DFT results

HfSi (space group No. 62), Si vacancy (VSi) by DFT (PBEsol) (remark: the same calculation in r2SCAN missed its lab check on diffusion in compounds) -> activation energy for migration along [100] 3.53 eV, diffusion activation energy Q along the a axis, defect formation plus migration, stoichiometric composition at 300 °C 5.87 eV, activation energy for migration along [010] 0.86 eV, activation energy for diffusion along b (formation + migration), stoichiometric crystal at 300 °C 3.21 eV, Em along c 3.53 eV, defect formation energy plus migration barrier along the c axis, stoichiometric crystal at 300 °C 5.87 eV
WN (space group No. 221), Mo_i diffusion by r2SCAN meta-GGA (remark: not checked against measurements; a lower path may be missing) -> barrier to long-range 3D migration 5.50 eV, dissolution energy of Mo at the rate-limiting saddle point (reference: bulk molybdenum) 5.90 eV